First-principles data

At the r2SCAN meta-GGA level, Zn₃WO₅ (#143) shows a volumetric mass density of 7.02 g/cm^3, an energy relative to competing phases of 89 meV per atom, an E_coh per atom of 4.67 eV atom⁻¹ and a total DOS at the Fermi energy of 0.04 per eV per atom.